Calculated properties

[PBEsol] CrMo3C2N2 in P-3m1, trigonal, oxygen substituting for nitrogen, 1 in 8 (remark: doubtful): ΔE_sub = -0.91 eV